cubic Li2AuSn (F-43m, No. 216) | LDA | density of states within about 0.2 eV of the Fermi level: 0.242 states/eV per atom | mean Fermi velocity: 10.81 10⁵ m/s
hexagonal Ta2NbC3 (P-6, No. 174) | r²SCAN | density of states within about 0.2 eV of the Fermi level: 0.586 states/eV per atom
ε-titanium(II) hydride | rSCAN | density of states within about 0.2 eV of the Fermi level: 0.335 states/eV per atom | mean Fermi velocity: 2.777 10⁵ m/s
trigonal TiMoAl (P3m1, No. 156) | PBEsol | density of states within about 0.2 eV of the Fermi level: 0.730 states/eV per atom | mean Fermi velocity: 3.189 10⁵ m/s